First-principles data

When AgF5ORb2Zr (I4mm, #107) (keeping the Rb2NaZrOF5 lattice) is calculated with DFT-PBEsol (remark: without LO-TO splitting), the highest zone-center phonon is 781 cm⁻¹. When GaLuO3 (Imma, #74) is calculated with BLYP+D3 (remark: doubtful), the hole mass (harmonic mean over directions) is 1.387 m_e. We ran DFT-PBEsol on BaBi2Mn2 (I4/mmm, #139) (at 2 GPa) and found that its lowest optical phonon at the zone centre (negative if imaginary) is 46.11 cm⁻¹. We ran hybrid DFT (HSE06) on MoPtRuW (Ama2, #40) and found that its calculated band gap is 0.0 eV.